First-principles data

trigonal SbTe (P-3m1), substitutional Be on the Sb site (site 2 of 3), 1 in every 18 substituted by r2SCAN meta-GGA => theoretical HOMO-LUMO gap 0.000 eV
Ga2Al2As3Sb (P3m1), Be substituting for Al (site 2 of 2), 1 in 8 by vdW-DF3-opt1 => theoretical HOMO-LUMO gap 0.000 eV